Simulation summary

1. NbSc₂LiO₆ [R3], (0001)-plane biaxial strain: +4.5%: MACE-MPA-0 (machine-learned potential) (remark: without LO-TO splitting) maximum zone-center phonon frequency (no LO-TO splitting) 674 cm⁻¹
2. Zn₂RbBO₃Cl₂ [R32]: r2SCAN+D4 hole effective mass (harmonic mean over directions) 1.988 m₀
3. OsLuSi₃ [I4mm]: hybrid DFT (HSE06) E_f -0.58 eV atom⁻¹
4. InCu₄Ag [F-43m]: DFT (r2SCAN) electron-phonon coupling constant λ 0.346, mean free path of electrons at 300 K 12.63 nm
5. GaIn₅N₆ [C222]: DFT (r2SCAN) (remark: doubtful: the gap is so narrow that the bands may be crossed or inverted) computed band gap Eg 0.11 eV
6. CaPd5Si [P4/mmm]: PBEsol+SOC computed band gap Eg 0.00 eV
7. Au [Fm-3m], +3% uniaxial strain along [001]: WC (remark: doubtful: the k-mesh, or the interpolation on it, may be too coarse) strain energy 1.378 meV per atom
8. Ag₄Ti₃Sc [I4mm]: AM05 (remark: doubtful: it includes the strain energy of another functional's geometry) E_f -0.07 eV atom⁻¹